Computed values

At the vdW-DF-cx level, Ga4TeSe3 [#156] (-1.2% uniaxial deformation along [11-20]) shows an effective mass of electrons of 0.09 m0.
At the PBE level, rock-salt lithium chloride ((001) biaxial strain, ε∥ = +2%, ε⊥ = 0) shows an effective mass of electrons of 0.46 m0.
At the PBEsol level, a sheet of In3GaSe3S (isotropic in-plane strain of +1.5%) shows an effective mass of electrons of 0.20 m0.
According to PBEsol, HfSn3O8 [#47] (under 6 GPa pressure) has an effective mass of electrons of 0.21 m0.
At the GLLB-SC level, SnSi4 [#8] (biaxial ε∥ = -0.5%, (010) plane) (remark: doubtful: the k-points may have missed a band edge, or a crossing of bands) shows an effective mass of electrons of 0.28 m0.
According to r2SCAN, Na3ScF2Br4 [I4/mmm] (remark: doubtful) has an effective mass of electrons of 2.69 m0.
According to PBEsol, HfSi3O8 [#5] has an effective mass of electrons of 0.62 m0.
According to PBE, alpha-quartz silica has an effective mass of electrons of 0.50 m0. As measured, SiO2 (amorphous) has an electron mass of 0.5 m_e (film, tunnelling effective mass, thermally grown thin oxide, Fowler-Nordheim tunnelling).
According to PBE, CsRbBr2 [#123] (keeping the CsRbCl2 lattice) has an effective mass of electrons of 0.38 m0.
At the r2SCAN level, TiGeSiO6 [#3] shows an effective mass of electrons of 3.22 m0.
At the r2SCAN level, Sc3GaAlN5 [#107] (biaxial ε∥ = -0.75%, (001) plane) shows an effective mass of electrons of 0.27 m0.
According to r2SCAN+D3(BJ), H2SO3 [#1] (keeping the H2SeO3 lattice) has an effective mass of electrons of 1.44 m0.
At the SCAN level, lithium calcium silicate [#121] (under 2.5 GPa pressure) shows an effective mass of electrons of 0.51 m0.
At the PBEsol level, GeHfO4 [#65] shows an effective mass of electrons of 0.34 m0.
At the TPSS level, CdZnW2O8 [#3] (remark: doubtful) shows an effective mass of electrons of 1.98 m0.
At the TPSS level, ScAl3N4 [#156] (under 8 GPa pressure) shows an effective mass of electrons of 0.92 m0.
According to LDA, PZT 50/50 [#25] (remark: doubtful: the cell's symmetry or starting geometry may have kept it from a lower structure) has an effective mass of electrons of 0.87 m0.
According to PBE+D3(BJ), W3MoSe4Te4 [Pmm2] (-1% uniaxial strain along [001]) has an effective mass of electrons of 0.56 m0.
According to BLYP, LaScTa2O8 [#8] (+2% uniaxial deformation along [100]) has an effective mass of electrons of 1.55 m0.
According to LDA, SrCaTiSnO6 [#82] (biaxial ε∥ = -0.5%, (100) plane) (remark: doubtful) has an effective mass of electrons of 0.65 m0.
According to PBE, Zr4HfO10 [#166] has an effective mass of electrons of 0.86 m0.
According to PBEsol, KLi4NbO5 [P-1] (+3% biaxial strain in the (001) plane, other dimensions held) (remark: doubtful) has an effective mass of electrons of 3.30 m0.
At the TASK level, MgZnSe2 [R3m] shows an effective mass of electrons of 0.20 m0.
According to vdW-DF, YSc2InN4 [#47] (biaxial ε∥ = +3%, (100) plane) has an effective mass of electrons of 0.30 m0.
At the WC level, KNaO [#216] shows an effective mass of electrons of 0.36 m0.
At the GFN1-xTB (tight binding) level, 14H-silicon carbide ((0001) biaxial strain, ε∥ = -3.6%, ε⊥ = 0) shows an effective mass of electrons of 0.63 m0. When unstrained SiC (phase not stated) is measured, the electron mass is 0.6 m_e (mean value).
At the PBE level, Al4PAs2Sb [#38] shows an effective mass of electrons of 0.29 m0.
At the GFN1-xTB (tight binding) level, SnGeC14 [#111] shows an effective mass of electrons of 0.47 m0.
According to PBE, CdZnSi2O6 [#146] (+3% uniaxial deformation along [1-100]) has an effective mass of electrons of 0.31 m0.
According to PBEsol, GeSi2O6 [C2] (+1% uniaxial strain along [001]) has an effective mass of electrons of 0.52 m0.
At the PBE level, SnSi3O8 [#71] shows an effective mass of electrons of 0.33 m0.
According to LAK, Cs2TaNbO6 [#225] has an effective mass of electrons of 0.47 m0.